Calculated properties

formula	symmetry	case	method	remark	result
trigonal ZrCrGe	P31m	neutral Zr_Cr center, cell size N_atoms = 27	DFT-r2SCAN	-	DOS within ~0.4 eV of EF 0.549 states/eV per atom; spin polarisation in the vicinity of the Fermi level -10.53 %; net spin magnetisation per cell 15.73 μ_B; largest local magnetic moment (spin contribution) 2.886 μ_B
TiAu2	I4/mmm	Y substituting for Ti, 1 in 9	DFT-r2SCAN	-	DOS within ~0.4 eV of EF 0.501 states/eV per atom; spin polarisation in the vicinity of the Fermi level 38.66 %; net spin magnetisation per cell 4.336 μ_B; largest local magnetic moment (spin contribution) 0.608 μ_B
SrAu4CuGa2	R-3m	Li substituting for Cu, 1 in 4	DFT-HSE06	-	DOS within ~0.4 eV of EF 0.307 states/eV per atom
tetragonal YbOs2Si2	I4/mmm	Ge_Si center, 1 out of 10	MS-B86bl	-	DOS within ~0.4 eV of EF 0.465 states/eV per atom
CaNiGa6	P4/mmm	Zn substituting for Ga (5-fold site), 1 in 24	r²SCAN+rVV10	doubtful: the average over energy may be far from the value at the Fermi level itself, and can even change the other way	DOS within ~0.4 eV of EF 0.259 states/eV per atom
Hf2GaN	P63/mmc	neutral O interstitial, 32-atom cell	DFT-HSE06	-	DOS within ~0.4 eV of EF 0.242 states/eV per atom
tetragonal Ag6SnSb	P4/mmm	-	DFT (LDA)	-	DOS within ~0.4 eV of EF 0.279 states/eV per atom
monoclinic CaIrO4	P21/c	Ru_Ir center, 1 out of 4	r²SCAN+D3(BJ)-ATM	-	DOS within ~0.4 eV of EF 0.458 states/eV per atom; spin polarisation in the vicinity of the Fermi level 45.42 %; net spin magnetisation per cell 4.995 μ_B; largest local magnetic moment (spin contribution) 1.012 μ_B